Computed values

Crystal; Symmetry; System; Functional; Remark; Formation enthalpy [eV]; experimental value
trigonal Pt₃SSe₃Te₂; P3m1, #156; v_Pt (q = 0) (next to 6 Se), 36-atom cell, from the pure elements; LDA; doubtful: it includes the strain energy of another functional's geometry; 2.80; -
monoclinic Si₃CO₈; C2, #5; v_O (q = 0) (site 1 of 4), 24-atom cell, from the pure elements; MACE-MPA-0+D3(BJ) (machine-learned potential); -; 5.59; -
Au2S3I; R-3m; neutral I vacancy, 24-atom cell, from the pure elements; PET-MAD-S 1.6 (machine-learned potential); -; -0.03; -
rhombohedral elemental silicon (Si); R3̄m, #166; v_Si (q = 0), under +1% of biaxial strain in the (111) plane, 32-atom cell, from the pure elements; GGA-PBE; doubtful: it includes the strain energy of another functional's geometry; 3.90; Si (Fd-3m): vacancy formation energy = 3.6 eV (EPR)
tetragonal dihafnium silicide (Hf₂Si); I4/mcm, #140; Hᵢ (q = 0), 24-atom cell, Si-rich; LDA; -; -0.92; -
cubic ZnCu₂Zr₃; Fd3̄m, #227; Cu_Zr (q = 0), 24-atom cell, from the pure elements; GGA-PBEsol; -; 0.55; -
trigonal ordered Ga₀.₅Al₀.₅N; P3m1, #156; Oᵢ (q = 0), 48-atom cell, from the pure elements; MACE-MPA-0 (machine-learned potential); -; 1.25; -
tetragonal tin(II) oxide; -; v_O (q = 0), 32-atom cell, Sn-rich; vdW-DF-C09; doubtful: it includes the strain energy of another functional's geometry; 1.12; -
orthorhombic Al₅GaAsP₅; Pmm2, #25; P_Al (q = 0) (next to 1 As and 3 P), 24-atom cell, from the pure elements; GGA-PBE; doubtful; 2.85; -
PbCdPF; P4/nmm; neutral Cd-on-Pb antisite, 32-atom cell, from the pure elements; PET-OMat-S (machine-learned potential); doubtful: it includes the strain energy of another functional's geometry; 0.70; -
trigonal AuLi₂Mg₃; P3̄m1, #164; Li_Mg (q = 0) (14-fold site), 36-atom cell, from the pure elements; PET-OMAD-S (machine-learned potential); -; 0.14; -
monoclinic GeSi₂N₄; Cc, #9; Cuᵢ (q = 0), 28-atom cell, from the pure elements; PET-OMat-S (machine-learned potential); -; 5.78; -
monoclinic WSSe; Pm, #6; v_S (q = 0) (site 4 of 4), 24-atom cell, from the pure elements; MACE-MPA-0 (machine-learned potential); doubtful: it includes the strain energy of another functional's geometry; 2.93; -
hexagonal CrMo₃N₄; P6̄m2, #187; Cr_Mo (q = 0) (site 2 of 2), 32-atom cell, from the pure elements; GGA-PBE; doubtful; -0.02; -
orthorhombic WNb₂CN₂; Amm2, #38; v_Nb (q = 0) (next to 2 C and 4 N), 30-atom cell, from the pure elements; r²SCAN; doubtful: it includes the strain energy of another functional's geometry; 4.04; -
trigonal carborundum (SiC); P3m1, #156; v_C (q = 0) (site 2 of 3), 24-atom cell, C-rich; GGA-PBEsol; doubtful: it includes the strain energy of another functional's geometry; 2.83; -